Calculated properties

[DFT (LDA)] MnV2O6 in C2/m, at 4 GPa: largest atomic spin magnetic moment = 3.882 μB
[hybrid DFT (HSE06)] Sr2RuSnO6 in No. 124: magnetic moment per atom = 0.20 μB per atom
[DFT-PBE] LiNaClBr in R3m, +3% biaxial strain in the (0001) plane (remark: without LO-TO splitting): maximum zone-center phonon frequency (no LO-TO splitting) = 272 cm-1
[DFT (r2SCAN)] InGaAlN3 in No. 156, (0001) plane strained biaxially by +2.25%, remaining dimensions unchanged: electron band mass = 0.17 m_e
[GFN1-xTB (tight binding)] Mo4SSe7 in No. 6 (remark: doubtful: it relaxed to a cell whose proportions differ from the given one's by over 8%): calculated E_g = 0.94 eV
[PET-OMat-S+D3(BJ) (machine-learned potential)] W2Se3Te in No. 164, ordering with P-3m1 symmetry, 5% of pairs unlike: cell volume per atom = 21.1 Å³/atom
[optB86b-vdW] Mn3Co3GaSn in P4mm: cell volume per atom = 12.6 Å³/atom
[DFT (r2SCAN)] NaHgFeF6 in P321: largest atomic spin magnetic moment = 4.280 μB